DFT results

Within r²SCAN, monoclinic Cr₂Fe₃Rh₄ in C2/m, No. 12 is found to have a Js of 0.42 T and a DOS spin polarization at EF of -36 %.
Within r²SCAN, rhombohedral Y₃Co₈Ni in R3̄m, No. 166 is found to have a Js of 0.74 T and a DOS spin polarization at EF of -49 %.
monoclinic Rh₅Pt₇ in C2/m, No. 12 was studied in r²SCAN, where its Js equals 0.40 T and its DOS spin polarization at EF equals 25 %.
triclinic Li₅Ni₄MnO₁₀ in P1̄, No. 2 was studied in r2SCAN+U, where its Js equals 0.55 T.
Within r²SCAN, monoclinic Ca₈InSn₂ in C2/m, No. 12 is found to have a Js of 0.052 T and a DOS spin polarization at EF of 20 %.
trigonal Eu₂O₂S in P3̄m1, No. 164 was studied in r²SCAN, where its Js equals 1.59 T and its DOS spin polarization at EF equals 100 %.
Within r²SCAN, trigonal Ti₃NbAl₂ in P3̄m1, No. 164 is found to have a Js of 0.013 T and a DOS spin polarization at EF of -9 %.
orthorhombic Mn₂Pd₅In in Pbam, No. 55 was studied in r²SCAN, where its Js equals 0.88 T and its DOS spin polarization at EF equals 53 %.
triclinic C₂₀H₃₄N₂NiO₄P₂S₄ in P1̄, No. 2 was studied in r2SCAN+rVV10, where its Js equals 0.035 T.
Within r2SCAN+rVV10, triclinic C₂₈H₃₀N₄NiO₈ in P1̄, No. 2 is found to have a Js of 0.035 T.
Within r²SCAN, monoclinic Ce₂BeSiC in P2₁/m, No. 11 is found to have a Js of 0.21 T and a DOS spin polarization at EF of 72 %.
TaNi12Ga3 in P4/mmm was studied in r²SCAN, where its Js equals 0.12 T and its DOS spin polarization at EF equals -67 %.